Simulation summary

HSE06 gives the Pd_Ru defect in tetragonal RhRuCaC2 (I-4m2) (1 in 5) a substitution energy E_sub of 0.8 eV.
GGA-PBEsol predicts that SrAgVTe3 (P21/m) has a DOS near E_F (about ±0.4 eV) of 0.510 states/eV per atom, a spin polarization near the Fermi level of 86.54 % and a largest on-site spin moment of 2.131 Bohr magnetons.
revM11 predicts that a neutral S vacancy (site 5 of 6) in Zn7S6Se (Cm) (28-atom cell) has a calculated maximum bandgap in the neighbourhood of the Fermi energy of 7.520 eV and a calculated energy of the lowest unoccupied state relative to the highest occupied state of 7.520 eV.
HSE06 predicts that a (11-20) film of BiSnNi (about 8 Å thick (on the ordered crystal's own axes)) has a calculated band-gap energy of 0.0 eV.
BLYP predicts that a cubic IrSc2Mg(110) slab (Fm-3m) (4.7 Å film) has a calculated band-gap energy of 0.0 eV.
MACE-MPA-0 (machine-learned potential) gives the neutral v_As defect (site 1 of 7) in monoclinic Al2GaIn4As7 (Cm) (42-atom cell, from the pure elements) a formation energy of 2.6 eV.
r²SCAN predicts that a neutral Zn vacancy (site 2 of 3) in La2Pd3Zn4Al (P-4m2) (30-atom cell) has a DOS near E_F (about ±0.4 eV) of 0.517 states/eV per atom.
r²SCAN gives a (100) film of Ni4Co4Mn (about 11 Å thick (on the ordered crystal's own axes), with Pd for the outermost Ni) a WF of 4.5 eV.